First-principles data

WC gives Ge1 Si4 Sn1(010) surface (No. 44) (hydrogen-terminated film, 12.0 Å thick) an ionization potential of 4.10 eV.
r²SCAN gives a (0001) thin film of Ir1 Mn3 (~8 Å thick) a D(E) averaged from about 0.2 eV below to about 0.2 eV above E$_F$ of 1.068 states/eV per atom.
GGA-PBE predicts that Al1 Ga1 O3(11$\bar{2}$0) surface (No. 161) (7.4 Å thin film) has an ionization potential of 7.04 eV.
GGA-PBE predicts that Al2 C1 Te1(11$\bar{2}$0) surface (No. 160) (9.1 Å thin film) has an electron affinity χ of 3.94 eV.
GGA-PBE gives ordered InSb$_{0.75}$As$_{0.25}$ (No. 215) an average volume per atom of 34.7 Å³/atom.
PET-OMat-S (machine-learned potential) predicts that NiZnSn2 (P-3m1) has an incompressibility of 74 GPa.
PET-OMAD-S (machine-learned potential) predicts that C1 Ge2 Si2 Sn1(010) surface (No. 44) (3.8 Å thin film) has a surface formation energy of 0.85 J/m^2.
PET-OMAD-S (machine-learned potential) predicts that As1 Na3 S2 Se2 (No. 4) has a formation energy from the elements of -0.72 eV per atom.
PET-OMAD-S (machine-learned potential) predicts that a H$_{i}^{0}$ center in C2 Mo1 Ta1 (No. 187) (36-atom supercell, elemental reference states) has a ΔE$_f$ of -0.06 eV.
PBE+D3(BJ) gives a nanosheet of Pt1 S2 Se2 Sn1 (No. 12) (2L) an electron affinity χ of 4.95 eV.
GGA-PBE predicts that a Si$_{C}^{0}$ center in C1 Ge1 Si2 (No. 186) (32-atom supercell, elemental reference states) (remark: doubtful: it includes the strain energy of another functional's geometry) has a ΔE$_f$ of 0.00 eV.
GGA-PBE predicts that a V$_{Ag}^{0}$ center in Ag1 Au1 Li2 O2 (No. 69) (supercell of 36 atoms) has a computed maximum gap around the Fermi energy of 1.611 eV and a computed highest occupied to lowest unoccupied eigenvalue gap of 0.000 eV.